copper (Cu), (0001) film, thickness ≈ 14 Å
functional: LDA
work function Φ: 5.12 eV

Si7Sb (R3m, #160), closely spaced dopants
functional: WC
remark: doubtful: it includes the strain energy of another functional's geometry
binding energy E_b of the defect pair (negative for attraction): 0.256 eV

Cd3MgS2Se2 (Cmm2), neutral Cd interstitial, 32-atom cell
functional: LDA
theoretical highest occupied to lowest unoccupied eigenvalue gap: 0.719 eV

NaCl-type rubidium bromide(0 0 1) surface, 10.2 Å thin film
functional: PBE
γ_surf: 0.09 J/m2

ilmenite-type ZnSiO3 (R-3)
functional: PBE
G_H: 59.23 GPa
VRH Young's modulus: 160.2 GPa
elastic tensor component C11: 400.0 GPa
elastic tensor component C12: 146.6 GPa
elastic tensor component C13: 77.41 GPa
elastic tensor component C33: 274.7 GPa

LiScS2 (R-3m, #166), phosphorus on the sulfur site (P_S), 1 out of 26
functional: RPBE
remark: doubtful: the moment doesn't fit the electron count, so bands are partly filled on this k-mesh
theoretical max. energy gap near E_F: 1.248 eV
theoretical highest occupied to lowest unoccupied eigenvalue gap: 0.000 eV

TaWS4 (P-6m2), La substituting for Ta, 1 in 4
functional: PET-OMat-S (machine-learned potential)
remark: doubtful: it includes the strain energy of another functional's geometry
substitution energy: 1.74 eV

O3-type NaCrS2 (R-3m), I substituting for S, 1 in 14
functional: AM05
remark: doubtful: it includes the strain energy of another functional's geometry
substitution energy: 1.64 eV

TiMoTe3Se, sheet
functional: HSE06
remark: doubtful: this k-mesh is coarse for a metal
work function Φ: 4.92 eV

Sc2InN3 (I4/mmm, #139), neutral vacant scandium site (Va_Sc), 30-site supercell
functional: PBEsol
remark: doubtful: the moment doesn't fit the electron count, so bands are partly filled on this k-mesh
theoretical max. energy gap near E_F: 0.972 eV
theoretical highest occupied to lowest unoccupied eigenvalue gap: 0.000 eV

ordered Sc0.5Al0.5N (Pmn21, #31), neutral scandium-on-aluminum antisite (Sc_Al), 32-site supercell
functional: HSE06
theoretical max. energy gap near E_F: 3.740 eV
theoretical highest occupied to lowest unoccupied eigenvalue gap: 3.740 eV

MoNbS2Se2 (P-6m2, #187), neutral vacant molybdenum site (Va_Mo), 24-atom cell, chemical potentials of the pure elements
functional: PBE+D3(BJ)
formation energy: 6.62 eV

ZrTiS4 (P-3m1), neutral Zr vacancy, under +1% of biaxial strain in the (0001) plane, 24-atom cell
functional: PBE+D3(BJ)
mean radial displacement of the defect's first coordination shell (positive outward): -0.039 angstrom
largest atomic shift in the host crystal: 0.045 angstrom

Cd5S3Se2 (I-4m2)
functional: r2SCAN
theoretical E_g (direct): 1.245 eV

SnGe3 (P3m1)
functional: PBEsol
average DOS within approximately ±0.2 eV of the Fermi level: 0.087 states/eV per atom

RuPd3 (Pm-3m, #221)
functional: PBEsol
crystallographic density D_x: 12.23 g/cm^3
mean nearest-neighbour distance: 2.723 angstrom
lattice parameter a: 3.850 angstrom
mean nearest-neighbour (NN) distance of palladium for a coordination number of 12: 2.723 angstrom
mean nearest-neighbour (NN) distance of ruthenium for a coordination number of 12: 2.723 angstrom

CuNiAl(1 0 0) surface (I4mm, #107), 4.4 Å thin film
functional: PBEsol
remark: doubtful
average DOS within approximately ±0.2 eV of the Fermi level: 0.574 states/eV per atom

FeNiAs4 (R-3m, #166)
functional: PBEsol
average DOS within approximately ±0.4 eV of the Fermi level: 0.578 states/eV per atom

ordered Sc0.6Al0.4N (R-3m, #166), tin on the aluminum site (Sn_Al), 1 out of 8
functional: SevenNet-0 (machine-learned potential)
substitution energy: 2.89 eV

PbCdTe2 (R3m), In substituting for Cd, 1 in 7
functional: r²SCAN+D3(BJ)
lattice parameter a: 4.529 angstrom
cell length c: 25.67 angstrom
mean dopant-site bond length (CN = 4): 2.878 angstrom
relative variation of the volume per atom: -0.745 %

TaNbO5 (P21/m, #11), fluorine on the oxygen site (F_O) (next to 1 Nb and 1 Ta), 1 out of 20
functional: PBE
lattice parameter a: 3.880 angstrom
unit-cell edge length b: 3.881 angstrom
cell length c: 13.24 angstrom
mean dopant-site bond length (CN = 2): 2.103 angstrom
relative variation of the volume per atom: 0.151 %

AlInGa2O6 (R3, #146), germanium on the gallium site (Ge_Ga) (site 1 of 2), 1 out of 8
functional: r2SCAN
lattice parameter a: 5.085 angstrom
cell length c: 13.66 angstrom
mean dopant-site bond length (CN = 6): 1.993 angstrom
relative variation of the volume per atom: 1.166 %

HfRhGa(10-10) surface (P-62m, #189), 12.5 Å thin film
functional: PBE
average DOS within approximately ±0.2 eV of the Fermi level: 0.649 states/eV per atom

AuAgTe4 (P2/c), Mn substituting for Ag, 1 in 4
functional: HSEsol
remark: doubtful: the moment doesn't fit the electron count, so bands are partly filled on this k-mesh
theoretical highest occupied to lowest unoccupied eigenvalue gap: 0.000 eV
net spin magnetisation per cell: 3 μ_B
largest atomic spin magnetic moment: 3.769 μ_B

RuCoSi2 (P4/mmm, #123)
functional: PBEsol
remark: doubtful: it includes the strain energy of another functional's geometry
E_f: -0.57 eV/atom

Li2AgAlN2 (Pmn21, #31), neutral hydrogen in an interstitial position (H_i), 24-atom cell, chemical potentials of the pure elements
functional: MACE-MPA-0 (machine-learned potential)
formation energy: -0.50 eV

LuFeGaO4 (R3m), neutral H interstitial, 28-atom cell
functional: PBEsol
remark: doubtful
average DOS within approximately ±0.4 eV of the Fermi level: 0.234 states/eV per atom
spin polarization near the Fermi level: -85.91 %

LuVSe4 (I41/amd)
functional: PBEsol
remark: doubtful: the gap is so narrow that the bands may be inverted
effective mass of electrons: 0.43 m0

ordered Hf0.8Zr0.2Se2 (C2/m, #12), sheet, 2 layers thick
functional: PBE+D3(BJ)
energy of cleavage: 0.45 J/m2

ScIn3Si4O14 (C2)
functional: HSEsol
theoretical band gap E_g: 4.96 eV

W2MoSi6 (C2/m, #12)
functional: rev-vdW-DF2
remark: doubtful: it includes the strain energy of another functional's geometry
E_f: -0.31 eV/atom

Janus SnSSe (P3m1), sheet, 4 layers
functional: PBE+D3(BJ)
remark: doubtful
electron affinity χ: 5.92 eV